Computed values

- luzonite-type Ga₀.₇₅Al₀.₂₅As, Pb on the Ga site, ordered phase of the alloy: r²SCAN r_min(Pb–As), charge state q = -1 2.79 angstrom, Pb displacement from the ideal lattice site, charge state -1 0.46 angstrom